DFT results

monoclinic hafnium oxide, Pd-for-Hf substitution, charge -3, spin 1/2, about C1 symmetry, nucleus: Pd with 4 O at 2.09 to 2.26 Å, part of the defect and with the most spin by DD-PBE0 on HSE06 geometries (remark: transition-metal guests' couplings missed their lab check; the orbital term is left out, and may be large) -> isotropic ¹⁰⁵Pd hyperfine coupling a 139 MHz, dipolar ¹⁰⁵Pd hyperfine coupling constant T (A∥ = A_iso + 2T) 43.9 MHz